Within DFT-r2SCAN, Li$_3$S$_6$ScY$_2$ [#12] is found to have an electrons per atom (filled shells, Y 4d) of 1.8, an electrons per atom (filled shells, Sc 3d) of 1.6, an electrons per atom (filled shells, S 3p) of 4.9 and a band centre from the valence band top (filled shells, S 3p) of -1.85 eV. Ba3GdRu2O9 [P63/mmc] was studied in DFT-r2SCAN, where its quadrupole coupling size (Ru) equals 108 MHz and its highest NQR line (Ru) equals 32.5 MHz. La$_3$N$_6$Ta$_2$ [#139] was studied in DFT-r2SCAN, where its permittivity at 633 nm (ε1) equals 7.8 and its permittivity at 633 nm (ε2) equals 1.7. Within r²SCAN+U+rVV10, Li$_2$Mn(SO$_4$)$_2$·2H$_2$O [#14] is found to have a hole mass (at 2° from a) of 20 m_e. CuCr(NH3)4O4 [C2/c] was studied in r²SCAN+U+rVV10, where its mean Bader charge (Cu) equals 1.14 e, its mean Bader charge (Cr) equals 2.18 e, its mean Bader charge (O) equals -0.97 e, its mean Bader charge (N) equals -1.18 e and its mean Bader charge (H) equals 0.44 e. NbNi2Zn [Fm-3m] was studied in DFT-r2SCAN, where its absorption of a small sphere in water (400 to 700 nm) equals 9.8 μm²/μm³ and its absorption of a small sphere in water (700 to 1350 nm) equals 5.8 μm²/μm³. C26H20N2O8 [P-1] was studied in r²SCAN+rVV10 shifted to the HSE06 gap, where its onset of direct absorption at 1 per μm equals 3.95 eV, its calculated onset above band gap equals 0.26 eV, its onset of direct absorption at 10 per μm equals 4.11 eV, its direct absorption at 589 nm equals 0.00 per μm and its efficiency of an ideal solar cell 0.5 μm thick by direct absorption equals 0.1 %. BiK$_3$Tb$_2$Te$_6$ [#12] was studied in DFT-HSE06 (remark: 4f levels left out), where its calculated least direct gap equals 2.93 eV.